Simulation summary

- the gas-phase reaction cyclo[C(CH3)CH2CH2CH2CH] → cyclo[C(CH3)CHCH2CH2CH] + H: a collision-limit estimate on ωB97M-V//PBE0-D3(BJ) with Lindemann falloff (remark: not checked against measurements) log10 of an upper bound on the rate constant in s⁻¹ at 300 °C, in 100 Pa of N₂ -15.2
- gas-phase reaction e + CF₃SH → CF₃S⁺ + H + 2e with rearrangement of the fragment ion, parent molecule: trifluoromethanethiol: ωB97M-V//ωB97X-D3(BJ) (remark: not checked against measurements) thermochemical threshold at 0 K 13.15 eV
- Si(100)-(2×1), with one H on each dimer atom, O atom (in CH3O2; bonded to C, and to Si of the surface) of reacted HCOOH (turned into CH3O2 (with H from the slab, on Si)), coverage 0.85 per nm²: HSE06 ΔSCF on r2SCAN+rVV10 geometries (remark: other products may be lower) O 1s core-level binding energy (CLBE, from the surface's pre-adsorption vacuum level, aligned to one measured peak) 536.43 eV
- bare Ru(0001) versus amorphous SiO2 with 4.1 OH per nm², initial uptake of bis(acetylacetonato)dicarbonylruthenium after the inhibitor (dimethylamino)trimethylsilane (100 Pa; a full layer wherever it stays), precursor at 10 Pa: transition-state theory on rev-vdW-DF2//r2SCAN+rVV10 (no better than guessing on published processes) (remark: this method missed its lab check on sticking probabilities; first steps on ideal surfaces, not a film's selectivity; one patch of a glass that a learned potential made; the limits are for a further step that takes 1 s or no time; the slab has a lower form; this approach missed its lab check on selectivity; uptake on Ru(0001) is rough; uptake on SiO2 is rough) lower bound on the orders of magnitude by which uptake is faster on Ru(0001) than on SiO₂ at 150 °C 29.1, lower bound on the orders of magnitude by which uptake is faster on Ru(0001) than on SiO₂ at 250 °C 22.8, upper bound of log_10(r_Ru(0001)/r_SiO₂), r = uptake rate, at 150 °C 30.3, upper bound of log_10(r_Ru(0001)/r_SiO₂), r = uptake rate, at 250 °C 24.6